Simulation summary

* (010)-oriented Ca2ZrSi4O12 surface (P21/m), top layer half a plane of CaO2, then Si2O, from the bulk band edges: HSE06 VBM depth below vacuum 8.51 eV
* BaY2O4 (Pnma), (100) surface, ending in half a plane of Ba over O, from the bulk band edges: r2SCAN VBM depth below vacuum 3.35 eV